Bi2MgSnO6 [P21/c] was studied in r2SCAN, where its energy offset between the first and second valence bands equals 0.00 eV.